First-principles data

Within PBE, As3Cd8P3Rb2 (P2/m, monoclinic) is found to have a mean As–neighbor distance (4 nearest neighbors) of 2.743 Å and a mean P–neighbor distance (4 nearest neighbors) of 2.670 Å.
The V_{Te}^× defect (6-fold site) in Sb4Se3Te3 (P-1, triclinic) (vs. pure elements, 30 atoms/cell) was studied in PBEsol+D3(BJ) (remark: doubtful: it includes the strain energy of another functional's geometry), where its E_f equals 1.89 eV.